compound & symmetry & case & theory & calculated band gap [eV] & measured \\
\hline
vanadium oxide (V2O3) & Ibca, orthorhombic & - & r2SCAN+U & 0.9 & V2O3 (phase not stated): band gap 0.6 eV (approximate, insulating phase below about 150 K) \\
iron oxide (Fe2O3) & Imma, orthorhombic & - & HSE06 & 2.6 & Fe2O3 (R-3c): band gap 2.3 eV \\
magnesium tantalum oxide (Mg2TaO4) & Imm2, orthorhombic & spin-unpolarized & r2SCAN & 0.7 & - \\
protactinium zinc silicide (Pa2ZnSi2) & P4/mbm, tetragonal & - & HSE06 & 0.0 & - \\